r²SCAN+rVV10 run on Sn3SrCs4Se9(01-12) surface (space group R3, #146) (remark: perhaps lowered by a distortion) finished: γ_surf = 0.47 J/m²
r²SCAN+rVV10 run on Th2Al (space group I4/mcm), (312) surface finished: γ_surf = 1.48 J/m²
r2SCAN run on Ca2Ga2O5 (space group Ima2), (101) surface (remark: may be polar) finished: γ_surf = 1.54 J/m²
r²SCAN+rVV10 run on ullmannite-type IrSbSe (space group P213), (211) surface (remark: may be polar) finished: γ_surf = 1.72 J/m²
r2SCAN run on Pt3TmSi2(10-1) surface (space group C2/m, #12) finished: γ_surf = 1.52 J/m²
PBEsol run on SmCo2Si2 (space group I4/mmm), (001) surface, no spin finished: γ_surf = 1.81 J/m²
r2SCAN run on Zr2CaN3(203) surface (space group Pnma, #62) finished: γ_surf = 1.16 J/m²
r2SCAN run on W2Ag2O7(011) surface (space group P-1, #2) finished: γ_surf = 0.46 J/m²
r²SCAN+rVV10 run on LaAl2Ge2 (space group P-3m1), (0001) surface finished: γ_surf = 0.98 J/m²
r2SCAN run on IrMo3Ta4(010) surface (space group Pmmm, #47) finished: γ_surf = 2.94 J/m²
r2SCAN run on BaAuO2 (space group C2/m), (021) surface finished: γ_surf = 0.63 J/m²
r2SCAN run on RhTaSi(012) surface (space group Pnma, #62) finished: γ_surf = 2.70 J/m²
r²SCAN+rVV10 run on ZnBa2O3(10-1) surface (space group C2/c, #15) finished: γ_surf = 0.79 J/m²
r2SCAN run on Zn8Ge4Si4P15N(111) surface (space group P1, #1) finished: γ_surf = 0.94 J/m²
r²SCAN+rVV10 run on Cd4Te3S(100) surface (space group Pmm2, #25) finished: γ_surf = 0.39 J/m²
r²SCAN+rVV10 run on Ti2CN(10-14) surface (space group R-3m, #166) finished: γ_surf = 1.87 J/m²
r2SCAN run on Sc2LaN3(10-12) surface (space group P-3m1, #164) finished: γ_surf = 0.73 J/m²
r²SCAN+rVV10 run on AlGaO3(112) surface (space group Pna21, #33) finished: γ_surf = 1.81 J/m²
r2SCAN run on chalcopyrite AlAgS2(211) surface finished: γ_surf = 0.66 J/m²
LDA run on alpha-AlTi3C2(20-21) surface finished: γ_surf = 2.54 J/m²
r²SCAN+rVV10 run on K3OCl(121) surface (space group Pnma, #62) finished: γ_surf = 0.37 J/m²
r2SCAN run on Pd5Pt3 (space group R-3m), (10-11) surface finished: γ_surf = 1.63 J/m²
r2SCAN run on Pb3Mn10Si3(001) surface (space group Cm, #8) finished: γ_surf = 0.66 J/m²
r²SCAN+D4 run on Ge2Te3(10-13) surface (space group P-31m, #162) finished: γ_surf = 0.21 J/m²